Within r2SCAN+rVV10 with HSE06 band edges, Ta(110) on Ta2O5(110) (B-type pentoxide structure) is found to have an electron injection barrier of 0.67 eV. In experiments on Ta on Ta2O5, the Schottky barrier for electrons is 1.1 eV (plasma-anodized film).